## Na2BaUOS4 (space group #83)
r²SCAN results
density: 4.47 g/cm^3
energy above the convex hull of competing phases: 144 meV atom⁻¹
cohesive energy: 4.56 eV/atom

## VBe4C3 (space group #166)
time-dependent LDA results
energy loss at the strongest EEL peak by time-dependent density functional theory: 24.4 eV

## Ni2SnAs (space group P-6m2)
r²SCAN results
density: 8.34 g/cm^3
energy above the convex hull of competing phases: 44 meV atom⁻¹
cohesive energy: 4.10 eV/atom
Fermi-level density of states: 0.59 per eV per atom

## K2NaInP2 (space group #72)
r²SCAN results
remark: without LO-TO splitting
highest phonon wavenumber at q = 0 (without LO–TO splitting): 269 cm^-1

## Cd2SnSe3 (space group #160)
a calculation of effective masses (r2SCAN on LDA's structure, without spin-orbit coupling) results
hole effective mass in the lightest direction: 0.62 m_e
highest hole effective mass in any crystal direction: 0.68 m_e
valence-band DOS effective mass: 3.17 m_e
energy separation to the next band at the valence band maximum: 1.40 eV
minimum energy spacing between the highest and second-highest valence bands near the band edge: 1.02 eV
mean effective mass m* of the heavier charge carrier: 0.64 m_e

## KPt2 (space group Fd-3m)
GGA-PBEsol results
ρ(300 K): 12.9 μΩ-cm

## Ca2InTa3O10 (space group P4/mmm)
r²SCAN results
E_form: -2.97 eV/atom

## TaW3B4 (space group #25)
phonons alone in PBEsol, at 300 K results
electron mean free path at 300 K: 7.9 nm

## V6FeIr (space group #200)
r²SCAN results
volume per atom: 13.0 Å³/atom

## K4H3Cl (space group #221)
rev-vdW-DF2 results
density: 1.56 g/cm^3
energy above the convex hull of competing phases: 35 meV atom⁻¹

## Nb2In7C (space group #166)
GGA-PBEsol results
lowest optical phonon frequency ω_opt(Γ): -16 cm^-1
highest Γ-point phonon frequency without LO–TO splitting: 631 cm^-1

## Ba2P7I (space group #11)
r2SCAN+rVV10 results
E_form: -0.88 eV/atom

## La7Mo7O30 (space group #148)
r2SCAN+U results
computed VBM–CBM gap: 1.07 eV

## Sr2Y4As3 (space group #164), element: Sr
PBEsol, harmonic results
softest optical mode frequency at q = 0 in GGA-PBEsol (negative if unstable): 32 cm^-1
highest Γ-point phonon frequency without LO-TO splitting (PBEsol): 217 cm^-1
lowest cell-doubling zone-boundary phonon frequency from PBEsol (imaginary frequencies given as negative): 10 cm^-1
most negative phonon frequency (PBEsol, 0 if no imaginary modes): 0 cm^-1
maximum lattice vibrational frequency at the PBEsol level: 217 cm^-1
PBEsol mean phonon frequency ⟨ω⟩: 133 cm^-1

## K2NiP2 (space group #63)
r²SCAN results
density: 2.71 g/cm^3
cohesive energy: 3.21 eV/atom

## Ir3Zn2Ge (space group #129)
r²SCAN results
computed VBM–CBM gap: 0.00 eV

## Y2Se2S (space group Cmcm)
HSE results
computed minimum vertical gap between the valence and conduction bands: 1.79 eV

## NaMgPO4 (space group #7)
r2SCAN+rVV10 results
E_form: -2.70 eV/atom

## rhombohedral LaGaO3 (space group R-3c)
r²SCAN results
remark: without LO-TO splitting
highest phonon wavenumber at q = 0 (without LO–TO splitting): 719 cm^-1

## TiNbCCl2 (space group #156), wavelength: 633, thickness: 10
PBEsol, from the optical spectrum results
free-carrier plasma frequency ω_p: 3.88 eV

## Ba2PdTe (space group #166)
r2SCAN+rVV10 results
computed minimum vertical gap between the valence and conduction bands: 1.00 eV

## ScNb4C5 (space group #87)
r2SCAN, from the Fermi surface results
average plasma frequency: 5.06 eV

## La2ZnO4 (space group I4/mmm)
HSE results
E_form: -2.85 eV/atom

## H2SO4 (space group #15)
r2SCAN+D4 results
density: 2.20 g/cm^3
energy above the convex hull of competing phases: -32 meV atom⁻¹